Simulation summary

Task: estimate the r²SCAN+rVV10 result for an unsupported (011) nanosheet comprising 8 cationic layers of orthorhombic Pca21-HfO2 (polar direction c, surface excess of 1 O per 37 Å² on each side, as peroxo species) (remark: not checked against measurements; it may have no barrier to the lower form; only metastable).
Answer: spacing between cation layers 7 and 8 (counted from the polarization's positive face) 1.214 Å

Q: What does r²SCAN+rVV10 give for an unsupported (210) nanosheet of 19 cation layers taken from cubic rock-salt MgO (Fm-3m) (clean slab) (remark: not checked against measurements)?
A: The spacing between cation layers 7 and 8 (counted from the surface, mean of both faces) is 0.937 Å, the spacing between cation layers 8 and 9 (counted from the surface, mean of both faces) is 0.934 Å and the spacing between cation layers 9 and 10 (counted from the surface, mean of both faces) is 0.937 Å.

Q: What does r²SCAN+rVV10 give for a freestanding (110)-oriented monoclinic Hf0.5Zr0.5O2 (P21/c) thin film with a thickness of 8 cation layers (alternating Hf and Zr planes, 3 H2O adsorbed per 38 Å² cell on each surface) (remark: not checked against measurements; sensitive to the arrangement of H)?
A: The spacing between cation layers 7 and 8 (counted from the face with the higher vacuum level) is 1.564 Å.

Task: estimate the r²SCAN+rVV10 result for an unsupported (111) nanosheet comprising 8 cationic layers of orthorhombic Pca21-ZrO2 (c as polar axis, positive polar surface functionalized with OH⁻ and negative one with H⁺, areal density 1 per 46 Å² each) (remark: not checked against measurements).
Answer: spacing between cation layers 7 and 8 (counted from the polarization's positive face) 2.954 Å

Q: What does r²SCAN+rVV10 give for a free-standing β-Ga2O3 (010) slab (C2/m phase) with 10 cation layers (Miller indices refer to a 12.2 × 3.0 × 5.8 Å cell, 2 O per 69 Å² cell on each surface replaced by 2 F each) (remark: not checked against measurements)?
A: The spacing between cation layers 7 and 8 (counted from the face with the higher vacuum level) is 1.500 Å, the spacing between cation layers 8 and 9 (counted from the face with the higher vacuum level) is 1.589 Å and the spacing between cation layers 9 and 10 (counted from the face with the higher vacuum level) is 1.388 Å.

Task: estimate the r²SCAN+rVV10 result for a (010) slab in vacuum with 12 cation layers cleaved from bulk θ-Al2O3 (space group C2/m) (indexing cell: 11.8 × 2.9 × 5.6 Å, adsorbates: none) (remark: not checked against measurements).
Answer: spacing between cation layers 7 and 8 (counted from the face with the higher vacuum level) 1.457 Å, spacing between cation layers 8 and 9 (counted from the face with the higher vacuum level) 1.450 Å, spacing between cation layers 9 and 10 (counted from the face with the higher vacuum level) 1.461 Å, spacing between cation layers 10 and 11 (counted from the face with the higher vacuum level) 1.452 Å and spacing between cation layers 11 and 12 (counted from the face with the higher vacuum level) 1.456 Å

Q: What does r²SCAN+rVV10 give for a free-standing (001) film of 10 cation layers cut from rutile (P42/mnm) TiO2 (at -2% biaxial strain, bare) (remark: not checked against measurements)?
A: The spacing between cation layers 7 and 8 (counted from the face with the higher vacuum level) is 1.076 Å, the spacing between cation layers 8 and 9 (counted from the face with the higher vacuum level) is 2.086 Å and the spacing between cation layers 9 and 10 (counted from the face with the higher vacuum level) is 0.825 Å.